First-principles data

compound & symmetry & system & theory & remark & result \\
\hline
AbA BcB CaC AbA BcB CaC AbA BcB-stacked 8-layer WSe$_{2}$ & - & stacking sequence read from the bottom up, capital letters denote anions & r2SCAN+rVV10 & not checked against measurements & VBM at Γ relative to the vacuum level above -5.143 eV; layer 1 contribution to the VBM (layers counted from the bottom) 0.00 %; layer 2 contribution to the VBM (layers counted from the bottom) 0.00 %; layer 3 contribution to the VBM (layers counted from the bottom) 0.00 %; layer 4 contribution to the VBM (layers counted from the bottom) 2 %; layer 5 contribution to the VBM (layers counted from the bottom) 10 % \\
amorphous Al2O3 with 7.2 OH per nm² & - & MoF6 adsorbed on a full inhibitor layer of acetic acid (bound by AcOH + OH* → C2H3O2* + H2O; 5.4 per nm²), less one molecule per cell,, 1.11 nm² cell, gas at 10 Pa & transition-state theory on r2SCAN+rVV10 & not checked against measurements; one patch of a glass that a learned potential made; the reference layer relaxed to a lower form; the slab has a lower form; with estimated vibrations & log10 of the equilibrium fractional coverage of the molecular (non-dissociated) precursor state at 400 °C, ignoring its reactions -8.0 \\
pseudomorphic Al film on TiN(111), with the next N layer fully replaced by O & - & - & PBEsol & the same calculation in r2SCAN+rVV10 missed its lab check on wetting; an idealized termination & incremental formation energy per atom of layer 1 vs. unstrained bulk metal (negative values indicate wetting) -0.04 eV; energy cost per atom of growing monolayer 2 from strain-free bulk metal 0.23 eV; energy cost per atom of growing monolayer 3 from strain-free bulk metal 0.01 eV; change in surface energy on adding the first monolayer, relative to the bulk metal -0.08 J/m2; −E$_{ads}$ per atom for the first monolayer, relative to free atoms (positive = bound) 3.85 eV \\
gaseous Fe(CO)2(OH2) & - & name: aquadicarbonyliron & ωB97M-V//ωB97X-D3(BJ) & not checked against measurements; spin-contaminated & adiabatic IP 5.75 eV \\
aqueous cleavage of the Si-N bond of Si(NH2)2(OH)-NHSiH3 (a cluster model of silicon nitride) by water (helped by acetic acid) & - & 3 added explicit waters, c(etchant) = 1 mol/L, along the associative path & LC-ωPBE-D3(BJ)/SMD//B3LYP-D4 & this method missed its lab check & Gibbs energy ΔG of the post-reactive complex relative to the reactants at infinite separation (25 °C) -82.9 kJ/mol \\
the gas-phase dissociative ionization e⁻ + IrCp(CO) → IrCp⁺ + CO + 2 e⁻ & - & - & B2GP-PLYP-D3(BJ)//ωB97X-D3(BJ) & not checked against measurements; a ground state's spin is unsure & thermochemical threshold E$_{th}$(0 K) 9.44 eV \\
reaction Ru(acac)* → Ru* + acac* on Ru(10-15) & - & acac: acetylacetonate & harmonic transition-state theory on rev-vdW-DF2 & this method missed its lab check on barriers & base-10 logarithm of the forward reaction rate constant in s⁻¹ at 200 °C 6.9; base-10 logarithm of the forward reaction rate constant in s⁻¹ at 300 °C 7.9; base-10 logarithm of the forward reaction rate constant in s⁻¹ at 400 °C 8.5; log10 of the reverse rate constant in s⁻¹ at 300 °C, per site at unit coverages 7.0 \\
the gas-phase ion-pair formation e⁻ + Si(NMe2)4 → Si(NMe2)3⁺ + NMe2⁻ + e⁻ & - & - & B2GP-PLYP-D3(BJ)//ωB97X-D3(BJ) & not checked against measurements & thermochemical threshold E$_{th}$(0 K) 8.54 eV \\
monoclinic ZrO2 & P21/c & Ba on Zr's site & r2SCAN & - & nearest-neighbor Ba-O distance (charge state +2) 2.38 Å; off-center displacement of Ba (charge state +2) 0.83 Å; nearest-neighbor Ba-O distance (charge state +1) 2.37 Å; off-center displacement of Ba (charge state +1) 0.51 Å; nearest-neighbor Ba-O distance (charge state -1) 2.38 Å; off-center displacement of Ba (charge state -1) 0.38 Å \\
α-cristobalite SiO$_{2}$(101) with 4.9 single Si-OH groups per nm² & - & reaction Hf-O-H* + GaMe3 → Hf-O-GaMe2* + CH4 (next cycle's ligand exchange; following O-H* + HfCl4 → O-HfCl3* + HCl and then O-HfCl3* + H2O → O-HfCl2(OH)* + HCl and then O-HfCl2(OH)* + H2O → O-HfCl(OH)2* + HCl and then O-HfCl(OH)2* + H2O → O-Hf(OH)3* + HCl; the grafted Hf is bonded to one O and one OH of the surface), surface supercell of 1.63 nm² & transition-state theory on ωB97M-V//r2SCAN+rVV10 & r2SCAN+rVV10 missed its lab check on barriers & lg(r/s⁻¹) per free surface site, gas → TS, 1 Torr, 100 °C -1.5; lg(r/s⁻¹) per free surface site, gas → TS, 1 Torr, 200 °C -1.3; lg(r/s⁻¹) per free surface site, gas → TS, 1 Torr, 300 °C -1.2; lg(r/s⁻¹) per free surface site, gas → TS, 1 Torr, 400 °C -1.0; log k (base 10, s⁻¹) referenced to the adsorbed state, T = 100 °C 0.4; log k (base 10, s⁻¹) referenced to the adsorbed state, T = 200 °C 2.9 \\
the gas-phase dissociative electron attachment e⁻ + GaMeI2 → GaI2⁻ + CH3 & - & - & ωB97M-V//ωB97X-D3(BJ) & not checked against measurements & thermochemical threshold E$_{th}$(0 K) -0.24 eV \\
oxygen interstitial (O_i) in a-In-Ga-Zn-O with In:Ga:Zn = 1:3:2 & - & site with a peroxo group for q = 0, binding Ga (1.87 Å) and Zn (2.03 Å) through one O, Zn (2.13 Å) and In (2.20 Å) through the other & HISS & a learned potential made the glass; not checked against measurements, and a related check on crystals missed; a single hole may be bound too weakly; one site in one model; includes a lasting rearrangement of the glass & (−/0) defect level below the bottom of the conduction band 1.05 eV; (−/0) defect level above the top of the valence band 2.72 eV \\
gaseous WCl5 & - & 10 Pa in 100 Pa of N2 & unimolecular rate theory on r2SCAN-D4//PBE0-D3(BJ) & the same calculation in ωB97M-V missed its lab check on main-group rates; spin-orbit coupling is treated only roughly & upper bound on the total one-step unimolecular decomposition rate constant, as log10(k/s⁻¹), at 100 °C -22.4; upper bound on the total one-step unimolecular decomposition rate constant, as log10(k/s⁻¹), at 200 °C -14.1; upper bound on the total one-step unimolecular decomposition rate constant, as log10(k/s⁻¹), at 300 °C -8.8; upper bound on the total one-step unimolecular decomposition rate constant, as log10(k/s⁻¹), at 400 °C -5.2; T(k$_{tot}$,upper = 0.01 s⁻¹) for one-step unimolecular decomposition 530 °C \\
Si$_{0.5}$Ge$_{0.5}$(100)-(2×1):Cl surface with one Cl bonded to each dimer atom & - & one impact of a neutral 25 eV Ar atom, incident along the normal, aimed at a point 0.1 Å from the middle of the widest gap between the top atoms, on a line that passes 1.85 Å from Ge 1.2 Å below the top and 0.23 Å from Ge 2.5 Å below the top, slab at 0 K, depths below the host's highest atom, negative above it & r2SCAN molecular dynamics & one trajectory, not a mean & distance from the projectile to the nearest atom at 1.2 fs 3.72 Å; distance from the projectile to the nearest atom at 7.1 fs 3.29 Å; distance from the projectile to the nearest atom at 13 fs 2.94 Å; distance from the projectile to the nearest atom at 19 fs 2.71 Å; distance from the projectile to the nearest atom at 25 fs 2.65 Å; distance from the projectile to the nearest atom at 31.1 fs 2.77 Å \\
AlN(0001) surface terminated by NH$_{2}$ on three quarters of the top Al and by NH$_{3}$ on the remaining quarter & - & reaction N-H* + Mo(NtBu)2(NMe2)2 → N-Mo(NtBu)(NHtBu)(NMe2)2* (Mo(NtBu)2(NMe2)2 = bis(tert-butylimido)bis(dimethylamido)molybdenum), A = 1.00 nm², P = 10 Pa & transition-state theory on ωB97M-V//r2SCAN+rVV10 & r2SCAN+rVV10 missed its lab check on sticking probabilities; a lower path may exist; crowded by its periodic images; the polar slab has an unscreened field; the saddle may be that of another motion; with estimated vibrations & log10 of the surface reaction rate constant relative to the adsorbed state, k in s⁻¹, T = 250 °C -11.4 \\
the gas-phase reaction SiH3(NSi2H6) + NH3 → SiH2(NH2)(NSi2H6) + H2 & - & NSi2H6: disilylamido & r2SCAN-D4//PBE0-D3(BJ) & not checked against measurements; the barrier from the reactants' complex may be much higher & ΔH^‡ at 298 K for one step, referenced to isolated reactants 124.9 kJ/mol \\
bare β-Si$_{3}$N$_{4}$(0001) slab & - & etch step CF3I(g) → CF2 (on 1 N) + F (on 1 Si) + I (on 1 Si) (CF3I breaking its C-I bond), in-plane cell area of 1.50 nm² & r2SCAN+rVV10 & the surface is metastable, as it has a lower form & scissile I–C bond length in the transition structure 2.87 Å \\
CH$_{3}$C(O)OOH + Ge(OH)$_{2}$(SiH$_{3}$)$_{2}$ → CH$_{3}$COOH + Ge(OH)$_{2}$(SiH$_{3}$)(OSiH$_{3}$) (in water) & - & undissociated species, c = 1 mol/L, pure H2O as implicit solvent only & r2SCAN-D4/SMD//B3LYP-D4 & checked against only a few measurements & Gibbs free energy of reaction at 25 °C -442.7 kJ/mol \\
the 180° domain wall on (11-20) in wurtzite Ga0.933Sc0.067N & - & the armchair inversion boundary, one random arrangement of 240 sites & PBEsol on r2SCAN+rVV10 geometries & not checked against measurements & domain wall energy density 335 mJ/m²; average Peierls-type barrier for one-step motion of a flat domain wall 285 mJ/m² \\
TiC & Fm-3m & Zn migration by the vacancy mechanism, on C's site, paired with a vacancy of C & RPBE on r2SCAN geometries & the same calculation in r2SCAN missed its lab check & E$_{a}$ for diffusion at constant c$_{v}$ 2.51 eV \\
aqueous SiF$_{3}$-H + H2O reaction (Si-H cleavage) & - & in neat water with 3 additional explicit waters, associative route & LC-ωPBE-D3(BJ)/SMD//B3LYP-D4 & this method missed its lab check & Gibbs energy change ΔG for forming the prereaction complex from the separated reactants at 25 °C 24.3 kJ/mol; relative Gibbs energy of intermediate 1 (adduct, 25 °C, separated reactants = 0) 4.0 kJ/mol; ΔG(IM2) relative to isolated reactants (adduct, T = 25 °C) 8.0 kJ/mol; Gibbs energy of the third transition state relative to the separated reactants (Si-H breaks and 2 H transfers, 25 °C) 61.9 kJ/mol; Gibbs energy ΔG of the post-reactive complex relative to the reactants at infinite separation (25 °C) -69.9 kJ/mol \\
Ge-doped polar orthorhombic Hf$_{0.25}$Zr$_{0.75}$O$_{2}$ (Pca2₁) with Ge on 6.25% of cation sites & - & no applied stress, random alloy modelled by one Zr$_{23}$Hf$_{7}$Ge$_{2}$O$_{64}$ SQS, single-domain, axis convention: 1 the longest axis, 3 parallel to P on the fluorite-referenced branch & HSE06 & not checked against measurements & elastic constant C$_{44}$ 81 GPa; elastic constant C$_{55}$ 48 GPa; elastic constant C$_{66}$ 95 GPa \\
Ag & Fm-3m & free-standing 3.08 nm thick (111) film, 13 atomic layers & r2SCAN & this method missed its lab check on elements' work functions & work function 4.37 eV \\
one F atom replacing one O atom in amorphous In-Ga-Zn oxide (In:Ga:Zn atomic ratio 1:2:1) & - & charge -1, as a fluoride ion, with two electrons trapped near it, with F bonded to Ga at 2.09 Å, Zn at 2.09 Å, In at 2.26 Å, Zn at 2.45 Å & r2SCAN & a learned potential made the glass; in a larger cell the conduction band may take its electrons; the ion has left its site, so it's more like an interstitial near a neutral vacancy & largest harmonic vibrational wavenumber with only the defect atoms free to move 373 cm-1; QTAIM charge of that F atom -0.81 e \\
(01-12) InF$_{3}$ surface & - & reaction In(C2H5)2* + F* → In vacancy + InF(C2H5)2(g) at a top In atom (originally bonded to 6 F), cell area 1.17 nm² & ωB97M-V//r2SCAN+rVV10 & not checked against measurements; a state may be metastable & etch product desorption energy 2.67 eV \\
gas-phase reaction cyclo[C(CH3)(SiH3)CHCHCHCH] → cyclo[CH(CH3)CHCHCHCH] + SiH2 & - & - & optB88-vdW//ωB97M-V & the same calculation in ωB97M-V missed its lab check on main-group barriers & single-step activation enthalpy at 298 K 244.1 kJ/mol \\
gas-phase dissociation Mo(MeCp)(CO)(NO) → Mo(MeCp)(CO) + NO & - & - & r2SCAN-D4//ωB97X-D3(BJ) & not checked against measurements; a ground state's spin is unsure & bond cleavage energy at 0 K 3.75 eV \\
bare TiN(100) vs. a-SiO$_{2}$, σ(OH) = 4.1 nm⁻² & - & initial uptake of MoCl5 after the inhibitor pyridine (100 Pa; a layer with a one-molecule gap in each cell wherever it stays), precursor pressure at the surface 10 Pa & transition-state theory on optB88-vdW//r2SCAN+rVV10 (no better than guessing on published processes) & r2SCAN+rVV10 missed its lab check on sticking probabilities; first steps on ideal surfaces, not a film's selectivity; one patch of a glass that a learned potential made; the slab has a lower form; this approach missed its lab check on selectivity; uptake on SiO2 may be too low; uptake on TiN(100) may be too high & log₁₀(r(TiN(100))/r(SiO$_{2}$)), T = 250 °C 0.0; log₁₀(r(TiN(100))/r(SiO$_{2}$)), T = 400 °C 0.4 \\
amorphous In-Ga-Zn oxide (In:Ga:Zn = 5:1:6) & - & In atom (bonded to 6 O at 2.12 to 2.32 Å), defect-free, quenched sample 3 & r2SCAN with semicore states & such values missed their lab check, which had only other elements; a learned potential made the glass & ¹¹⁵In NMR quadrupolar coupling parameter C_Q 203 MHz \\
SiF$_{3}$ on δ-Ni$_{2}$Si(100), Ni-terminated, in the b < a < c axis setting & - & - & RPBE//rev-vdW-DF2 & the same calculation in rev-vdW-DF2 missed its lab check & E$_{form}$ (ref. HF(g), SiH$_{4}$(g), H$_{2}$(g)) -3.87 eV \\
anatase-phase TiO$_{2}$ with 1 Pb substituted for Ti and 1 O atom removed in a cell of 8 formula units & - & most stable configuration found, fully relaxed cell, Cm symmetry, parent anatase axes a ≤ b & PBEsol on r2SCAN+rVV10 geometries & not checked against measurements; the anatase cell is partly reconstructed & average titanium Born charge along a 6.07 e; mean Ti BEC along b 5.35 e; average Born effective charge of Ti along the c axis 5.37 e; average lead Born charge along a 3.78 e; mean Pb BEC along b 2.80 e; average Born effective charge of Pb along the c axis 3.57 e \\
dissociative electron attachment to gas-phase MoHCl$_{3}$ yielding Cl⁻ and MoHCl$_{2}$ & - & - & ωB97M-V//ωB97X-D3(BJ) & not checked against measurements & thermochemical threshold E$_{th}$(0 K) 0.23 eV \\